| Crystal | Case | Method | Remark | Result |
|---|---|---|---|---|
| a-Al2O3 with OH coverage of 7.2 nm⁻² | Al atom (in C2H6Al; bonded to 2 C, and to 2 O of the surface) of reacted AlMe3 (split into C2H6Al (on O) and CH3 (on Al)), coverage 0.90 per nm² | PBEsol ΔSCF on r2SCAN+rVV10 geometries | not checked against measurements; one small patch, and a learned potential made the glass; the surface is metastable, as it has a lower form; other products may be lower | Al 2p3/2 CLS (ref. Al bonded to 3 C in TMAl gas) -1.13 eV |
| pristine RuAl (110) facet | surface Al atom (bonded to 6 Ru and 2 Al, and to N and Ta of the adsorbate; 0.2 Å above the adsorbate-free surface's top heavy atom) beside reacted Ta(NMe2)5 (split into C8H24N4Ta (on Al and Ru), C2H5N (on Al and Ru) and H (on Ru)), coverage 1.00 per nm² | r2SCAN ΔSCF on r2SCAN+rVV10 geometries | its lab check passed, but had no case like this; other products may be lower | Al 2p3/2 chemical shift referenced to the substrate's own Al 2p3/2 line 0.93 eV; initial-state contribution to the substrate-referenced aluminum 2p3/2 binding-energy shift 0.92 eV; final-state contribution to the Al 2p3/2 core-level shift relative to the substrate peak 0.01 eV |
| pristine NiAl (110) facet | Al atom (bonded to 3 C, and to 2 Ni and Al of the surface) of intact adsorbed AlEt3, coverage 1.08 per nm² | PBEsol ΔSCF on r2SCAN+rVV10 geometries | not checked against measurements | core-level Al 2p3/2 binding-energy shift (relative to Al bonded to 3 C in gaseous AlEt3, after adding the adsorbate-free surface's work function) -1.75 eV |
| gaseous trimethoxoaluminium (Al(OMe)3) | Al atom (bonded to 3 O), isolated molecule | r2SCAN ΔSCF on r2SCAN+rVV10 geometries | its lab check passed, but lacked some of these elements | shift in Al 2p3/2 core ionisation energy relative to aluminum attached to 3 Cl in AlCl3 gas -2.39 eV; initial-state component of the Al 2p3/2 binding energy shift with respect to Al coordinated by 3 Cl atoms in gaseous AlCl3 -2.79 eV; Al 2p3/2 BE shift due to final-state effects, referenced to Al with 3 bonded Cl neighbors in AlCl3 vapor 0.40 eV |
| (0001) surface of β-Si3N4 with NH2 and NH coverages of 6.0 and 6.0 nm⁻² | Al atom (in AlCl2H5HfN3; bonded to 2 N and 2 Cl) of the adsorbed product of the step Hf-N-H* + AlCl3 → Hf-N-AlCl2* + HCl (earlier: HfCl4 binds at N-H and loses Cl as HCl, then NH3 replaces the grafted group's Cl with NH2, releasing HCl (three times)), coverage 0.67 per nm² | HSE06 ΔSCF on r2SCAN+rVV10 geometries | not checked against measurements; the product may have lower forms | shift in Al 2p3/2 core ionisation energy relative to aluminum attached to 3 Cl in AlCl3 gas -5.25 eV |
| pristine AlN (10-10) facet | Al atom (bonded to 3 Cl, and to 2 N and Al of the surface) of intact adsorbed AlCl3, coverage 1.08 per nm² | PBEsol ΔSCF on r2SCAN+rVV10 geometries | its lab check passed, but had no case like this; at best metastable, as a reacted form is lower | Al 2p3/2 chemical shift referenced to the substrate's own Al 2p3/2 line 2.52 eV |
| α-cristobalite SiO2(101) surface with 4.9 single silanol groups per nm² | Al atom (in AlClHO; bonded to O and Cl, and to 2 O of the surface) of the adsorbed product of the step O-AlCl2* + H2O → O-AlCl(OH)* + HCl (earlier: AlCl3 monomer binds at O-H and loses Cl as HCl), coverage 0.61 per nm² | HSE06 ΔSCF on r2SCAN+rVV10 geometries | not checked against measurements; the product may have lower forms | shift in Al 2p3/2 core ionisation energy relative to aluminum attached to 3 Cl in AlCl3 gas -1.93 eV |
| OH-covered 4H-SiC (0001) face (one OH per topmost silicon atom) | Al atom (bonded to 3 C, and to O of the surface) of intact adsorbed AlEt3, coverage 1.02 per nm² | HSE06 ΔSCF on r2SCAN+rVV10 geometries | not checked against measurements; an idealized termination | Al 2p3/2 core-level shift (CLS) referenced to Al with 3 bonded C neighbors in the isolated AlEt3 molecule -1.95 eV |
| gaseous trihydrido(trimethylamine)aluminium (AlH3(NMe3)) | Al atom (bonded to 3 H and N), isolated molecule | r2SCAN ΔSCF on r2SCAN+rVV10 geometries | its lab check passed, but lacked some of these elements | shift in Al 2p3/2 core ionisation energy relative to aluminum attached to 3 Cl in AlCl3 gas -4.16 eV; initial-state component of the Al 2p3/2 binding energy shift with respect to Al coordinated by 3 Cl atoms in gaseous AlCl3 -4.03 eV; Al 2p3/2 BE shift due to final-state effects, referenced to Al with 3 bonded Cl neighbors in AlCl3 vapor -0.13 eV |
| MgO(111) after surface hydroxylation, with 13.1 OH/nm² in bridging positions | Al atom (bonded to 3 C, and to O of the surface) of intact adsorbed AlMe3, coverage 1.09 per nm² | PBEsol ΔSCF on r2SCAN+rVV10 geometries | not checked against measurements | Al 2p3/2 CLS (ref. Al bonded to 3 C in TMAl gas) -3.85 eV |
| Ru(0001), with a full layer of H in fcc hollows | Al atom (bonded to 3 Cl, and to Ru of the surface) of intact adsorbed AlCl3, coverage 0.99 per nm² | r2SCAN ΔSCF on r2SCAN+rVV10 geometries | not checked against measurements | E_B(Al 2p3/2) + Φ(adsorbate-free surface) − E_B(Al 2p3/2 of Al bonded to 3 Cl in gas-phase AlCl3) -3.97 eV; initial-state component of the Al 2p3/2 XPS chemical shift with respect to Al coordinated by 3 Cl in gaseous AlCl3, after addition of the adsorbate-free substrate's work function -1.39 eV; relaxation contribution to the Al 2p3/2 chemical shift relative to Al bonded to 3 Cl in the free AlCl3 molecule, after addition of the adsorbate-free substrate's work function -2.58 eV |
| Ir(111) (clean surface) | Al atom (bonded to 2 Cl and C, and to 3 Ir of the surface) of intact adsorbed AlMeCl2, coverage 0.98 per nm² | RPBE ΔSCF on r2SCAN+rVV10 geometries | not checked against measurements | core-level Al 2p3/2 binding-energy shift (relative to Al bonded to C and 2 Cl in gaseous AlMeCl2, after adding the adsorbate-free surface's work function) -2.51 eV |
| gaseous triethoxoaluminium (Al(OEt)3) | Al atom (bonded to 3 O), isolated molecule | HSE06 ΔSCF on r2SCAN+rVV10 geometries | its lab check passed, but lacked some of these elements | shift in Al 2p3/2 core ionisation energy relative to aluminum attached to 3 Cl in AlCl3 gas -2.59 eV |